Neutral calcium on the platinum site in Ca2Pt2Pd2P3 (space group I-4m2) (36-atom cell) was studied in DFT (r2SCAN), where its mean outward shift of the defect site's first shell of neighbours equals 0.069 Å and its largest shift of a host atom equals 0.290 Å.